Computed values

trigonal Ag₂Cu₅Al₅ in No. 156, neutral Ag vacancy (next to 9 Ag and 3 Al), 48-atom cell by OFR2 → density of states within about 0.4 eV of the Fermi level 0.325 states/eV per atom
trigonal Sr₃PdSn₃Bi₂ in No. 157, neutral antisite Sn on the Bi sublattice, 27-atom cell by LDA → density of states within about 0.4 eV of the Fermi level 0.463 states/eV per atom
trigonal CaYNi₂As₂ in No. 164, neutral Ca vacancy, 24-atom cell by WC → density of states within about 0.4 eV of the Fermi level 0.719 states/eV per atom
triclinic Ba₃Ag₈Ga₃ in No. 2, Ca substitutional on Ba (17-fold site), 1 in 6 by PBEsol → density of states within about 0.4 eV of the Fermi level 0.466 states/eV per atom